Simulation summary

- gas-phase dissociation B(tBu)Cl2⁻ → BCl2⁻ + tBu: ωB97M-V//ωB97X-D3(BJ) (remark: not checked against measurements) E_diss at 0 K 2.88 eV